Cu₂O(100) surface bearing 5.6 bridging OH groups per nm², representing the native oxide of copper, reaction O-H* + HfCpCl3 → O-Hf(C5H5)Cl2* + HCl (HfCpCl3 = trichloro(cyclopentadienyl)hafnium), cell footprint 1.43 nm², gas pressure set to 10 Pa by transition-state theory on HSE06-D3(BJ)//r2SCAN+rVV10 (remark: r2SCAN+rVV10 missed its lab check on sticking probabilities) -> log10 of the backward rate constant (s⁻¹) at 250 °C 9.7, base-10 logarithm of the reactive sticking coefficient, 250 °C 0.0
wurtzite-structure (B4) CoO(0001) with 5.7 bridging OH per nm², standing in for the native oxide of cobalt, reaction OH* + aniline → NHPh* + H2O, cell footprint 1.40 nm², gas pressure set to 10 Pa by transition-state theory on HSE06-D3(BJ)//r2SCAN+rVV10 (remark: r2SCAN+rVV10 missed its lab check on sticking probabilities) -> log10 of the backward rate constant (s⁻¹) at 250 °C 12.9, base-10 logarithm of the reactive sticking coefficient, 250 °C -2.3
bare TiN(100), reaction RuO4 → RuO3* + O* at a full inhibitor layer of butanal (bound by butanal → C4H7O* + ½ H2; 5.6 per nm²), 1.78 nm² cell, gas at 10 Pa by transition-state theory on optB88-vdW//r2SCAN+rVV10 (remark: not checked against measurements; a higher saddle may lie on the way; each molecule is taken to wait as the bound ion; from a constrained structure, not a true saddle; its electronic state is in doubt; other bonds change too; the inhibitors move aside, over an unknown barrier; the top may be a constrained point on the way into the layer; with estimated vibrations) -> log10 of the backward rate constant (s⁻¹) at 250 °C -46.8
hydroxylated monoclinic ZrO₂(1̄11) with 4.5 bridging OH nm⁻², reaction Hf(NO3)4 → Hf(NO3)3* + NO3*, cell footprint 1.33 nm², gas pressure set to 10 Pa by transition-state theory on HSE06-D3(BJ)//r2SCAN+rVV10 (remark: r2SCAN+rVV10 missed its lab check on sticking probabilities; a higher saddle may lie on the way) -> log10 of the backward rate constant (s⁻¹) at 250 °C 8.7
amorphous SiO2 with 4.1 OH per nm², reaction O-H* + HfCp(NMe2)3 → O-Hf(C5H5)(NMe2)2* + HNMe2 (HfCp(NMe2)3 = (cyclopentadienyl)tris(dimethylamido)hafnium) at a full inhibitor layer of (dimethylamino)trimethylsilane (bound by SiMe3(NMe2) + H* → SiC3H9* + C2H7N; 2.8 per nm²), 1.45 nm² cell, gas at 10 Pa by transition-state theory on optB88-vdW//r2SCAN+rVV10 (remark: not checked against measurements; a spectator ligand has slipped on or left its metal; from a constrained structure, not a true saddle; one patch of a glass that a learned potential made; the slab has a lower form; with estimated vibrations) -> log10 of the backward rate constant (s⁻¹) at 250 °C 8.3
bare ruthenium(0001), reaction Hf(NMe2)4 → C8H23HfN4* + H* (by C-H scission; Hf(NMe2)4 = tetrakis(dimethylamido)hafnium) at a full inhibitor layer of iodoethane (bound by EtI → C2H4* + I* + ½ H2; 2.5 per nm²), less one molecule per cell,, cell footprint 1.57 nm², gas pressure set to 10 Pa by transition-state theory on rev-vdW-DF2//r2SCAN+rVV10 (remark: not checked against measurements; no path to this product was searched; the inhibitors move aside, over an unknown barrier; with estimated vibrations) -> log10 of the backward rate constant (s⁻¹) at 250 °C 7.6
OH-terminated amorphous Al₂O₃ (7.2 OH nm⁻²), reaction O-H* + MoOCl4 → O-MoOCl3* + HCl at a full inhibitor layer of acetylacetone (enol) (bound by Hacac + OH* → C5H7O2* + H2O; 3.6 per nm²), cell footprint 1.11 nm², gas pressure set to 10 Pa by transition-state theory on HSE06-D3(BJ)//r2SCAN+rVV10 (remark: not checked against measurements; a product has no bond to the surface, and might desorb; from a constrained structure, not a true saddle; one patch of a glass that a learned potential made; the slab has a lower form; with estimated vibrations) -> log10 of the backward rate constant (s⁻¹) at 400 °C 10.9
amorphous Si₃N₄ with surface densities of 4.3 NH₂ and 4.3 NH per nm², reaction [C4H10N]H* + HfCp(NMe2)3 → [C4H10N]Hf(C5H5)(NMe2)2* + HNMe2 (HfCp(NMe2)3 = (cyclopentadienyl)tris(dimethylamido)hafnium) at a full inhibitor layer of butylamine (bound by BuNH2 → C4H11N*; 1.7 per nm²), cell footprint 1.16 nm², gas pressure set to 10 Pa by transition-state theory on HSE06-D3(BJ)//r2SCAN+rVV10 (remark: not checked against measurements; a product has no bond to the surface, and might desorb; an unconfirmed saddle; its edge-sharing tetrahedra may be unusually reactive; one patch of a glass that a learned potential made; other bonds change too; the slab has a lower form; with estimated vibrations) -> log10 of the backward rate constant (s⁻¹) at 250 °C 9.5
bare Mo(110), reaction MoOCl4 → MoOCl4* (between the inhibitors) at a full inhibitor layer of butanal (bound by butanal → C4H7O* + ½ H2; 5.9 per nm²), less one molecule per cell,, 1.54 nm² cell, gas at 10 Pa by transition-state theory on r2SCAN+rVV10 (remark: not checked against measurements; from a constrained structure, not a true saddle; other bonds change too; the top may be a constrained point on the way into the layer; with estimated vibrations) -> log10 of the backward rate constant (s⁻¹) at 400 °C 1.9
OH-terminated amorphous TiO₂ (4.1 OH nm⁻²), reaction MoCl5 → MoCl4* + Cl* (with one of the surface's O pulled off it and onto the Mo), cell footprint 1.46 nm², gas pressure set to 10 Pa by transition-state theory on r2SCAN+rVV10 (remark: this method missed its lab check on sticking probabilities; a higher saddle may lie on the way; one patch of a glass that a learned potential made; other bonds change too) -> log10 of the backward rate constant (s⁻¹) at 250 °C 6.0
OH-terminated amorphous HfO₂ (6.7 OH nm⁻²), reaction O-H* + Hf(NMe2)4 → O-Hf(NMe2)3* + HNMe2 (Hf(NMe2)4 = tetrakis(dimethylamido)hafnium) at a full inhibitor layer of methanesulfonic acid (bound by MeSO3H + OH* → CH3SO3* + H2O; 4.2 per nm²), cell footprint 1.19 nm², gas pressure set to 10 Pa by transition-state theory on HSE06-D3(BJ)//r2SCAN+rVV10 (remark: not checked against measurements; a surface atom is drawn up, over an unknown barrier; from a constrained structure, not a true saddle; one patch of a glass that a learned potential made; other bonds change too; the top may be a constrained point on the way into the layer; with estimated vibrations) -> log10 of the backward rate constant (s⁻¹) at 250 °C -2.7
bare tungsten(110), reaction [C4H7O]* + HfI4 → I* + [C4H7O]HfI3* at a full inhibitor layer of butanal (bound by butanal → C4H7O* + ½ H2; 4.0 per nm²), cell footprint 1.48 nm², gas pressure set to 10 Pa by transition-state theory on rev-vdW-DF2//r2SCAN+rVV10 (remark: not checked against measurements; a product has no bond to the surface, and might desorb; from a constrained structure, not a true saddle; the top may be a constrained point on the way into the layer; with estimated vibrations) -> log10 of the backward rate constant (s⁻¹) at 250 °C 4.8
bare platinum(111), reaction [C2H3O2]* + HfCl4 → Cl* + [C2H3O2]HfCl3* at a full inhibitor layer of acetic acid (bound by AcOH → C2H3O2* + ½ H2; 7.2 per nm²), cell footprint 1.67 nm², gas pressure set to 10 Pa by transition-state theory on optB88-vdW//r2SCAN+rVV10 (remark: not checked against measurements; an inhibitor lifts off the surface, over an unknown barrier; an unconfirmed saddle; includes a rearrangement of the surface; with estimated vibrations) -> log10 of the backward rate constant (s⁻¹) at 250 °C 3.9, lg(rf / s⁻¹) per site, reverse reaction excluded, T = 250 °C 4.1
amorphous MoO₃, OH coverage 4.1 nm⁻² (native MoOx model), reaction O-H* + Ru(EtCp)2 → O-Ru(EtCp)* + EtCpH (Ru(EtCp)2 = bis(ethylcyclopentadienyl)ruthenium), cell footprint 1.46 nm², gas pressure set to 10 Pa by transition-state theory on rev-vdW-DF2//r2SCAN+rVV10 (remark: this method missed its lab check on sticking probabilities; one patch of a glass that a learned potential made) -> log10 of the backward rate constant (s⁻¹) at 250 °C 7.9, base-10 logarithm of the reactive sticking coefficient, 250 °C -6.4
amorphous Ta₂O₅ substrate (OH density 4.7/nm²) after the Ru(EtCp)2 precursor chemisorbs on O-H* and loses one ligand as EtCpH to leave O-Ru(EtCp)*, reaction Ru(EtCp)* + H2 → RuH(EtCp)* + H* (with that H on an atom that held the fragment), cell footprint 1.27 nm², gas pressure set to 10 Pa by transition-state theory on optB88-vdW//r2SCAN+rVV10 (remark: not checked against measurements; one patch of a glass that a learned potential made; the slab has a lower form) -> log10 of the backward rate constant (s⁻¹) at 250 °C 8.9
bare C54-TiSi2(001), reaction AcOH → OAc* + H* (by O-H scission, with further changes of bonds; AcOH = acetic acid), 1.57 nm² cell, gas at 10 Pa by transition-state theory on r2SCAN+rVV10 (remark: this method missed its lab check on sticking probabilities; other bonds change too; the slab has a lower form) -> log10 of the backward rate constant (s⁻¹) at 250 °C 0.5, base-10 logarithm of the reactive sticking coefficient, 250 °C 0.0
bare copper(111), reaction C4H10O3P* + H2 → BuPO3H2 + H* at a full inhibitor layer of butylphosphonic acid (bound by BuPO3H2 → PC4H10O3* + ½ H2; 5.4 per nm²), cell footprint 1.48 nm², gas pressure set to 10 Pa by transition-state theory on optB88-vdW//r2SCAN+rVV10 (remark: r2SCAN+rVV10 missed its lab check on layers' densities and losses; the saddle may be that of another motion; the top comes before the co-reactant splits) -> log10 of the backward rate constant (s⁻¹) at 250 °C 2.1, base-10 logarithm of the reactive sticking coefficient, 250 °C -12.7
AlN(0001), with NH2 on three in four of the top Al atoms and NH3 on the rest, carrying the product of N-H* + RuO4 → N-RuO3(OH)*, reaction RuO3(OH)* + H2 → (RuO3(OH)·H2)* (with its H-H bond parted), 1.00 nm² cell, gas at 10 Pa by transition-state theory on r2SCAN+rVV10 (remark: not checked against measurements; a higher saddle may lie on the way; a structure isn't fully relaxed; the polar slab has an unscreened field; the reference surface relaxed to a lower form; the surface rearranged as it relaxed) -> log10 of the backward rate constant (s⁻¹) at 250 °C -13.6
W native oxide, modeled as a-WO₃ with 4.1 OH/nm², reaction MoCl5 → MoCl4* + Cl* at a full inhibitor layer of (dimethylamino)trimethylsilane (bound by SiMe3(NMe2) + H* → SiC3H9* + C2H7N; 2.7 per nm²), cell footprint 1.46 nm², gas pressure set to 10 Pa by transition-state theory on optB88-vdW//r2SCAN+rVV10 (remark: not checked against measurements; a higher saddle may lie on the way; a surface atom is drawn up, over an unknown barrier; an unconfirmed saddle; one patch of a glass that a learned potential made; with estimated vibrations) -> log10 of the backward rate constant (s⁻¹) at 400 °C 5.0